Simulation summary

Compound	System	Theory	Remark	Core-level Cl 2p3/2 binding energy (from the vacuum level of the adsorbate-free surface, calibrated to one measured line) [eV]
SiO₂(101) (α-cristobalite, single SiOH: 4.9 nm⁻²)	Cl atom (in Cl2Hf; bonded to Hf; one of 2 alike) of the adsorbed product of the step O-H* + O-HfCl3* → (O)2HfCl2* + HCl (earlier: HfCl4 binds at O-H and loses Cl as HCl), surface coverage 0.61 nm⁻²	PBEsol ΔSCF on r2SCAN+rVV10 geometries	its lab check passed, but had no case like this; the product may have lower forms	205.15